According to r2SCAN+U, monoclinic Fe₄O(PO₄)₂ (P2₁/c) has a mean electron effective mass of 0.84 m_e.

According to r2SCAN, monoclinic Dy₄Si₃S₁₂ (P2₁/c) has a mean electron effective mass of 2.60 m_e.

According to r2SCAN, BiAsO4 (Pmn21) has a mean electron effective mass of 0.89 m_e.

At the r2SCAN+U level, monoclinic MgNb₂V₂O₈ (C2) shows a mean electron effective mass of 9.40 m_e.

According to r2SCAN+U, cubic CsUO₃ (Pm3̄m) has a mean electron effective mass of 1.90 m_e.

At the r2SCAN+rVV10 level, monoclinic AgSO₃F (C2/m) shows a mean electron effective mass of 0.56 m_e.

At the r2SCAN+rVV10 level, rhombohedral Na₃NpPu₃S₈ (R3̄m) shows a mean electron effective mass of 4.10 m_e.

At the r2SCAN+U level, trigonal TlMgUBr₆ (P3̄1c) shows a mean electron effective mass of 1.40 m_e.

According to r2SCAN+rVV10, triclinic C₁₃H₁₁ClN₂OPt (P1̄) has a mean electron effective mass of 4.10 m_e.

At the r2SCAN+rVV10 level, monoclinic Cs₂TlBi (P2₁/m) shows a mean electron effective mass of 0.76 m_e.

At the r2SCAN+U level, rhombohedral FeCr(PO₄)₂ (R3) shows a mean electron effective mass of 7.90 m_e.

According to r2SCAN+U, monoclinic CaMgCrO₄F (C2/c) has a mean electron effective mass of 7.70 m_e.